At the PBE0-D3(BJ)/SMD//B3LYP-D4 level, the aqueous cleavage of the Ge-Ge bond of GeH(OH)2-GeH3 (a cluster model of germanium) by F⁻ (3 further explicit waters, etchant at 1 mol/L, associative path) (remark: this method missed its lab check; in ωB97M-V/SMD it lies below a neighboring minimum, so is no barrier from that side) shows a free energy of the Ge–F bond-forming transition state TS1 relative to the isolated reactants at 25 °C of 44.6 kJ/mol.
At the DLPNO-CCSD(T)/CBS//B3LYP-D4 plus ωB97M-V/SMD solvation level, the SiH(GeH₃)F-H + HO₂⁻ reaction (Si-H oxidation in water, cluster model of SiGe) (3 extra explicit H2O, [etchant] = 1 M, multistep oxidation pathway) (remark: this method missed its lab check; no saddle was found, so a constrained structure stands in for it; in ωB97M-V/SMD it lies below a neighboring minimum, so is no barrier from that side) shows a free energy of the Si–O bond-forming transition state TS1 relative to the isolated reactants at 25 °C of 21.1 kJ/mol.
At the r2SCAN-D4/SMD//B3LYP-D4 level, the aqueous cleavage of the Ge-Si bond of GeF3-SiH3 (a cluster model of SiGe) by water (3 further explicit waters, in pure water, associative path) (remark: this method missed its lab check; no saddle was found, so a constrained structure stands in for it) shows a free energy of the Ge–O bond-forming transition state TS1 relative to the isolated reactants at 25 °C of 17.0 kJ/mol.
According to ωB97M-V/SMD//B3LYP-D4, the oxidation of the Si–Ge linkage in the SiGe model compound Si(GeH₃)₂F–GeH₃ with AcOOH in H2O (3 extra explicit H2O, [etchant] = 1 M, multistep oxidation pathway) (remark: this method missed its lab check; in ωB97M-V/SMD it lies below a neighboring minimum, so is no barrier from that side) has a Gibbs free energy of the first transition state (Si-O bond formation and H transfer) relative to the separated reactants at 25 °C of 45.1 kJ/mol.
According to DLPNO-CCSD(T)/CBS//B3LYP-D4 plus ωB97M-V/SMD solvation, the aqueous cleavage of the Si-N bond of Si(NH2)F2-NH2 (a cluster model of silicon nitride) by HF with H3O⁺ (3 further explicit waters, etchant at 1 mol/L, its parts already together, associative path) (remark: this method missed its lab check; in ωB97M-V/SMD it lies below a neighboring minimum, so is no barrier from that side) has a Gibbs free energy of the first transition state (Si-F bond formation and H transfer) relative to the separated reactants at 25 °C of 10.4 kJ/mol, a TS2 free energy referenced to the free reactants (H-transfer step, T = 25 °C) of -64.5 kJ/mol and a Gibbs free energy of the fourth transition state (H transfer) relative to the separated reactants at 25 °C of -128.2 kJ/mol.
At the ωB97M-V/C-PCM//B3LYP-D4 level, H₃PO₄-induced cleavage of the Si–H bond in a Si(OSiH₃)₃-H cluster representing native silicon oxide in water (3 extra explicit H2O, [etchant] = 1 M, associative pathway) (remark: this method missed its lab check; in ωB97M-V/SMD it lies below a neighboring minimum, so is no barrier from that side) shows a Gibbs free energy of the first transition state (Si-O bond formation and H transfer) relative to the separated reactants at 25 °C of 65.4 kJ/mol.
According to LC-ωPBE-D3(BJ)/SMD//B3LYP-D4, aqueous-phase scission of the germanium–oxygen bond in Ge(OH)F₂-OGe(OH)₃ (a molecular model for GeO₂) by the F⁻ ion (3 extra explicit H2O, [etchant] = 1 M, associative pathway) (remark: this method missed its lab check; in ωB97M-V/SMD it lies below a neighboring minimum, so is no barrier from that side) has a free energy of the Ge–F bond-forming transition state TS1 relative to the isolated reactants at 25 °C of 9.7 kJ/mol.
At the r2SCAN-D4/SMD//B3LYP-D4 level, the aqueous cleavage of the Ge-Si bond of GeH-Si at a corner of a ten-atom cage cut from silicon and capped with H, as on a (111) face, with Si elsewhere (a cluster model of SiGe) by OH⁻ (extra explicit H2O: 3, etchant: 1 mol/L, pathway: direct, no adduct) (remark: this method missed its lab check; no saddle was found, so a constrained structure stands in for it) shows a ΔG‡(TS1) from separated reactants for Ge–O formation, Ge–Si cleavage and H transfer at 25 °C of 126.4 kJ/mol.
At the ωB97M-V/SMD//B3LYP-D4 level, Ge–Si bond cleavage in GeH₂(SiH₃)-SiH₃ (a cluster model of SiGe) by OH⁻ in aqueous solution (extra explicit H2O: 3, etchant: 1 mol/L, pathway: direct, no adduct) (remark: this method missed its lab check; no saddle was found, so a constrained structure stands in for it) shows a ΔG‡(TS1) from separated reactants for Ge–O formation, Ge–Si cleavage and H transfer at 25 °C of 116.9 kJ/mol.
According to r2SCAN-D4/SMD//B3LYP-D4, aqueous Ge–H oxidation of germanium, modeled as a GeH(GeH₃)F-H cluster, with H₂O₂ as the oxidant (3 extra explicit H2O, [etchant] = 1 M, multistep oxidation pathway) (remark: this method missed its lab check; in ωB97M-V/SMD it lies below a neighboring minimum, so is no barrier from that side) has a first transition-state Gibbs energy referenced to infinitely separated reactants (germanium–oxygen bond formation and 2 hydrogen transfers, 25 °C) of 45.9 kJ/mol.
According to LC-ωPBE-D3(BJ)/SMD//B3LYP-D4, Si–Ge bond cleavage in SiH(GeH₃)F-GeH₃ (a cluster model of SiGe) by OH⁻ in aqueous solution (3 extra explicit H2O, [etchant] = 1 M, associative pathway) (remark: this method missed its lab check; in ωB97M-V/SMD it lies below a neighboring minimum, so is no barrier from that side) has a first transition-state Gibbs energy referenced to infinitely separated reactants (silicon–oxygen bond formation and 2 hydrogen transfers, 25 °C) of 35.3 kJ/mol.
At the LC-ωPBE-D3(BJ)/SMD//B3LYP-D4 level, aqueous Si–O bond hydrolysis in the SiGe oxide cluster model Si(OH)₃-OGe(OH)₃ (pure water, 3 explicit water molecules added, via the associative pathway) (remark: this method missed its lab check; in ωB97M-V/SMD it lies below a neighboring minimum, so is no barrier from that side) shows a free energy of the Si–O bond-forming transition state TS1 relative to the isolated reactants at 25 °C of 53.4 kJ/mol, a Gibbs free energy change at 25 °C from the isolated reactants to the third transition state (transfer of hydrogen) of 65.0 kJ/mol and a Gibbs free energy change at 25 °C on going from the separated reactants to transition state 4 (breaking of the Si-O bond) of 65.4 kJ/mol.